[SevenNet-l3i5 (machine-learned potential)] Hf4FeSi in #124 (remark: without LO-TO splitting): maximum zone-center phonon frequency (no LO-TO splitting) = 294 cm^-1